Calculated properties

| formula | system | theory | remark | initial-state O 1s core-level binding energy shift relative to the O average in the defect-free film [eV] | defect-induced initial-state shift in the O 1s binding energy of the same atom [eV] |
|---|---|---|---|---|---|
| non-crystalline In-Zn oxide of metal composition In:Zn = 1:1 | O atom (bonded to 4 In; 2.93 Å from the defect) at interstitial H (charge -1; as H on metal; nearest metals In at 1.8 Å, In at 2.7 Å, Zn at 2.9 Å, In at 2.9 Å and Zn at 3.5 Å) | r2SCAN meta-GGA | not checked against measurements; a learned potential made the glass; the structure isn't a minimum in HSE06; usually not the lowest form at this charge; without the cell's charged background, about 0.2 eV higher per unit of positive charge; with the core hole its sign may differ | -0.19 | -0.32 |
| non-crystalline In–Ga–Zn oxide with [In]:[Ga]:[Zn] = 2:3:1 | O atom (bonded to 1 In and 2 Ga; 2.77 Å from the defect) at interstitial H (charge +1; as a hydroxyl; nearest metals Ga at 2.4 Å, In at 2.5 Å, Ga at 2.5 Å, Ga at 2.8 Å and Ga at 3.0 Å) | r2SCAN meta-GGA | not checked against measurements; a learned potential made the glass; includes a lasting rearrangement of the glass; without the cell's charged background, about 0.2 eV higher per unit of positive charge; with the core hole its sign may differ | -0.01 | 0.02 |
| non-crystalline In-Zn oxide of metal composition In:Zn = 1:2 | O atom (bonded to 2 In and 1 Zn; 3.36 Å from the defect) at interstitial H (charge +1; as a hydroxyl; nearest metals Zn at 2.3 Å, Zn at 2.5 Å, In at 2.7 Å, In at 2.7 Å and In at 2.7 Å) | r2SCAN meta-GGA | not checked against measurements; a learned potential made the glass; without the cell's charged background, about 0.2 eV higher per unit of positive charge; with the core hole its sign may differ | 0.09 | 0.01 |
| amorphous In-Ga-Zn oxide (In:Ga:Zn = 1:4:1) | O atom (bonded to 3 Ga; 3.80 Å from the defect) at an O vacancy holding one H (charge +1; as H on metal; the missing O was bonded to 1 In and 2 Ga; nearest metals Ga at 1.8 Å, Ga at 1.9 Å, In at 2.4 Å, Ga at 3.2 Å and Ga at 3.5 Å) | r2SCAN meta-GGA | not checked against measurements; a learned potential made the glass; without the cell's charged background, about 0.2 eV higher per unit of positive charge; with the core hole its sign may differ | 0.31 | 0.02 |
| non-crystalline In–Ga–Zn oxide with [In]:[Ga]:[Zn] = 1:2:1 | O atom (bonded to 2 Ga; 1.75 Å from the defect) at interstitial H (charge -1; as a hydroxyl; nearest metals Zn at 2.3 Å, Ga at 2.6 Å, In at 2.7 Å, In at 2.7 Å and In at 2.8 Å) | r2SCAN meta-GGA | not checked against measurements; a learned potential made the glass; metals trap two of the electrons, and in HSE06 such forms are almost never as stable as charge +1; includes a lasting rearrangement of the glass; without the cell's charged background, about 0.2 eV higher per unit of positive charge; with the core hole its sign may differ | -0.02 | 0.90 |
| non-crystalline In-Ga oxide of metal composition In:Ga = 3:1 | O atom (bonded to 4 In; 2.79 Å from the defect) at interstitial H (charge +1; as a hydroxyl; nearest metals In at 2.4 Å, In at 2.4 Å, In at 2.8 Å, In at 2.9 Å and In at 2.9 Å) | r2SCAN meta-GGA | not checked against measurements; a learned potential made the glass; without the cell's charged background, about 0.2 eV higher per unit of positive charge; with the core hole its sign may differ | 0.49 | 0.03 |
| non-crystalline Ga-Zn oxide of metal composition Ga:Zn = 1:5 | O atom (bonded to 4 Zn; 3.48 Å from the defect) at interstitial H (charge -1; as a hydroxyl; nearest metals Zn at 2.5 Å, Zn at 2.5 Å, Zn at 2.6 Å, Zn at 2.6 Å and Zn at 2.9 Å) | r2SCAN meta-GGA | not checked against measurements; a learned potential made the glass; it may ionize in a larger cell; metals trap two of the electrons, and in HSE06 such forms are almost never as stable as charge +1; includes a lasting rearrangement of the glass; without the cell's charged background, about 0.2 eV higher per unit of positive charge; with the core hole its sign may differ | 0.19 | -0.38 |
| non-crystalline In-Zn oxide of metal composition In:Zn = 2:1 | O atom (bonded to 3 In; 3.86 Å from the defect) at an O vacancy holding two H (charge +2; as one H on metal and a hydroxyl; the missing O was bonded to 2 In and 2 Zn; nearest metals Zn at 2.2 Å, In at 2.2 Å, Zn at 2.3 Å, In at 2.6 Å and In at 2.9 Å) | r2SCAN meta-GGA | not checked against measurements; a learned potential made the glass; includes a lasting rearrangement of the glass; without the cell's charged background, about 0.2 eV higher per unit of positive charge; with the core hole its sign may differ | -0.12 | 0.09 |
| non-crystalline In–Ga–Zn oxide with [In]:[Ga]:[Zn] = 3:2:1 | O atom (bonded to 2 In and 1 Ga; 2.35 Å from the defect) at an O vacancy holding one H (charge -1; as H on metal; the missing O was bonded to 1 In and 2 Ga; nearest metals Ga at 1.8 Å, In at 2.4 Å, Ga at 2.8 Å, In at 3.4 Å and Ga at 3.5 Å) | r2SCAN meta-GGA | not checked against measurements; a learned potential made the glass; it may ionize in a larger cell; metals trap two of the electrons, and in HSE06 such forms are almost never as stable as charge +1; without the cell's charged background, about 0.2 eV higher per unit of positive charge; with the core hole its sign may differ | -0.26 | -0.35 |
| non-crystalline In–Ga–Zn oxide with [In]:[Ga]:[Zn] = 2:1:3 | O atom (bonded to 3 In and 1 Zn; 2.71 Å from the defect) at an O vacancy (charge +2; the missing O was bonded to 2 In and 2 Zn; nearest metals Zn at 1.8 Å, In at 2.6 Å, Zn at 2.6 Å, In at 2.7 Å and In at 3.4 Å) | r2SCAN meta-GGA | not checked against measurements; a learned potential made the glass; includes a lasting rearrangement of the glass; without the cell's charged background, about 0.2 eV higher per unit of positive charge; with the core hole its sign may differ | -0.26 | -0.48 |
| non-crystalline Ga-Zn oxide of metal composition Ga:Zn = 2:1 | O atom (bonded to 2 Ga and 1 Zn; 3.27 Å from the defect) at an O vacancy (charge +2; the missing O was bonded to 2 Ga and 1 Zn; nearest metals Ga at 2.0 Å, Ga at 2.4 Å, Zn at 2.9 Å, Ga at 3.0 Å and Zn at 3.7 Å) | r2SCAN meta-GGA | not checked against measurements; a learned potential made the glass; includes a lasting rearrangement of the glass; without the cell's charged background, about 0.2 eV higher per unit of positive charge; with the core hole its sign may differ | -0.09 | -0.06 |
| non-crystalline In-Ga oxide of metal composition In:Ga = 2:1 | O atom (bonded to 3 In and 1 Ga; 2.78 Å from the defect) at interstitial H (charge -1; as a hydroxyl; nearest metals Ga at 2.4 Å, In at 2.5 Å, In at 2.7 Å, In at 2.7 Å and In at 2.8 Å) | r2SCAN meta-GGA | not checked against measurements; a learned potential made the glass; metals trap two of the electrons, and in HSE06 such forms are almost never as stable as charge +1; without the cell's charged background, about 0.2 eV higher per unit of positive charge; with the core hole its sign may differ | 0.05 | 0.11 |
| non-crystalline In-Ga oxide of metal composition In:Ga = 1:2 | O atom (bonded to 2 In and 2 Ga; 2.40 Å from the defect) at an O vacancy with one H 2.7 Å away (charge -1; as H on metal; the missing O was bonded to 1 In and 2 Ga; the metals nearest to the vacant site are Ga at 0.8 Å, In at 2.3 Å, Ga at 2.8 Å, Ga at 3.2 Å and Ga at 3.5 Å) | r2SCAN meta-GGA | not checked against measurements; a learned potential made the glass; metals trap two of the electrons, and in HSE06 such forms are almost never as stable as charge +1; without the cell's charged background, about 0.2 eV higher per unit of positive charge; with the core hole its sign may differ | 0.24 | -0.46 |
| amorphous In-Zn oxide (In:Zn = 1:5) | O atom (bonded to 1 In and 3 Zn; 3.51 Å from the defect) at an O vacancy holding two H (charge +2; as one H on metal and a hydroxyl; the missing O was bonded to 2 In and 2 Zn; nearest metals Zn at 1.9 Å, Zn at 1.9 Å, In at 2.6 Å, In at 2.9 Å and Zn at 3.3 Å) | r2SCAN meta-GGA | not checked against measurements; a learned potential made the glass; without the cell's charged background, about 0.2 eV higher per unit of positive charge; with the core hole its sign may differ | -0.01 | 0.07 |
| non-crystalline Ga-Zn oxide of metal composition Ga:Zn = 1:1 | O atom (bonded to 2 Ga and 1 Zn; 2.88 Å from the defect) at an O vacancy holding one H (charge +1; as H on metal; the missing O was bonded to 1 Ga and 2 Zn; nearest metals Zn at 1.7 Å, Zn at 2.0 Å, Ga at 2.9 Å, Ga at 3.0 Å and Ga at 3.4 Å) | r2SCAN meta-GGA | not checked against measurements; a learned potential made the glass; without the cell's charged background, about 0.2 eV higher per unit of positive charge; with the core hole its sign may differ | -0.08 | -0.05 |
| amorphous In-Ga-Zn oxide (In:Ga:Zn = 5:1:3) | O atom (bonded to 1 In, 1 Ga and 2 Zn; 2.81 Å from the defect) at an O vacancy with one H 2.5 Å away (charge -1; as H on metal; the missing O was bonded to 2 In, 1 Ga and 1 Zn; the metals nearest to the vacant site are In at 1.8 Å, In at 1.9 Å, In at 2.7 Å, In at 3.3 Å and Ga at 3.6 Å) | r2SCAN meta-GGA | not checked against measurements; a learned potential made the glass; it may ionize in a larger cell; metals trap two of the electrons, and in HSE06 such forms are almost never as stable as charge +1; without the cell's charged background, about 0.2 eV higher per unit of positive charge; with the core hole its sign may differ | 0.39 | 0.12 |